{"compound": "gas-phase electron-impact dissociative ionization ReI4 + e⁻ → I⁺ + ReI3 + 2e⁻", "method": "CCSD(T)//ωB97X-D3(BJ)", "remark": "not checked against measurements; includes a large, rough spin-orbit shift", "E_th (thermochemical, 0 K) [eV]": 12.31}